Calculated properties

When the nitrogen-vacancy–hydrogen complex near the interface of Si₃N₄-capped polar GaN (3.9 Å from the Si₃N₄/Ga-face GaN(0001) interface (interface 1), on the GaN side) is calculated with r2SCAN meta-GGA (remark: one site in one model; the passivant doesn't stay bonded at the defect; not checked against measurements), the defect passivation energy with a reservoir of H₂ molecules and a mid-gap Fermi level in GaN (negative for an exothermic reaction) is 0.24 eV.
We ran r2SCAN meta-GGA on Si-site Au complexed with H in the vicinity of the Si(001)–Si₄O₅N₂ interface (3.4 angstroms inside the silicon from interface 1) (remark: one site in one model; not checked against measurements) and found that its passivation reaction energy ΔE_r (products minus reactants, H₂ molecules as the atom reservoir, E_F at mid-gap of Si) is -0.07 eV.
When defect complex of N_O and H near the interface of amorphous SiO₂ on amorphous InGaZnO₄ (z = 1.3 Å into amorphous SiO₂, with z = 0 at interface 1) is calculated with HISS (remark: one site in one model; not checked against measurements), the ΔE of the passivation reaction with H₂ molecules as reference, E_F = midgap of a-InGaZnO₄ (ΔE < 0 exothermic) is -2.83 eV.
We ran HISS on a Si vacancy with added 3 H near the interface of pseudomorphic Si0.75Ge0.25 on Si(001) (3.4 Å into the Si from interface 1) (remark: one site in one model; a nearby site is lower; a lower state of another sort isn't counted; not checked against measurements) and found that its defect passivation energy with a reservoir of H₂ molecules and a mid-gap Fermi level in Si₀.₇₅Ge₀.₂₅ (negative for an exothermic reaction) is -3.03 eV.